First-principles data

Compound; Symmetry; Functional; Result
Hf4 Lu3 Nb3 O20; #2; r2SCANh; "calculated Eg^dir 5.08 eV; theoretical density 8.70 g/cc; energy above the convex hull of competing phases 16 meV atom⁻¹"
actinium oxyiodide; #129; HSE; calculated Eg^dir 4.81 eV
Cs2Cd5S6; Pm; HSE; calculated Eg^dir 1.84 eV
CsRbCoO3; Ama2; r2SCAN+U; calculated Eg^dir 1.82 eV